{"formula": "scheelite scandium orthovanadate", "case": "Mn_V center, site fraction 1/4", "xc": "r²SCAN", "cell spin magnetic moment [Bohr magnetons]": 2, "maximum spin magnetic moment on a single atom [Bohr magnetons]": 1.582}